DFT results

rVV10 gives SnHgSe2 (#59) an E_f of -0.16 eV atom⁻¹.

DFT-PBEsol gives W3RuN4 (#164) an E_f of -0.22 eV atom⁻¹.

DFT (LDA) predicts that SbTaO4 (#88) (remark: doubtful: it includes the strain energy of another functional's geometry) has an E_f of -2.45 eV atom⁻¹.

MACE-MPA-0 (machine-learned potential) gives HfTi2Au9 (#164) an E_f of -0.16 eV atom⁻¹.